{"compound": "C(0001) (graphite)", "system": "one impact of a neutral 36 eV Ar atom, incident along the normal, aimed at a point 0.1 Å from the middle of the widest gap between the top atoms, on a line that passes 1.32 Å from C at the top and 1.36 Å from C at the top, slab at 0 K, depths below the host's highest atom, negative above it", "method": "r2SCAN molecular dynamics", "remark": "one trajectory, not a mean", "depth of the projectile (at 1 fs) [Å]": -3.17, "depth of the projectile (at 5.9 fs) [Å]": -2.52, "depth of the projectile (at 10.9 fs) [Å]": -1.87, "depth of the projectile (at 16.6 fs) [Å]": -1.24, "depth of the projectile (at 19.4 fs) [Å]": -0.99, "depth of the projectile (at 37.2 fs) [Å]": -0.66}
{"compound": "amorphous SiO2 surface bearing 4.1 OH groups per nm²", "system": "Mo(C6H6)2 adsorbed on a full inhibitor layer of bis(dimethylamino)dimethylsilane (bound by SiMe2(NMe2)2 + H* → SiC4H12N* + C2H7N; 2.1 per nm²), 1.45 nm² cell", "method": "transition-state theory on optB88-vdW//r2SCAN+rVV10", "remark": "not checked against measurements; a structure isn't fully relaxed; one patch of a glass that a learned potential made; the slab has a lower form; with estimated vibrations", "Arrhenius activation energy of molecular desorption (250 °C) [eV]": 0.89, "log10 of the rate constant of molecular desorption in s⁻¹ (150 °C)": 5.8, "log10 of the rate constant of molecular desorption in s⁻¹ (250 °C)": 7.9, "log10 of the rate constant of molecular desorption in s⁻¹ (350 °C)": 9.2}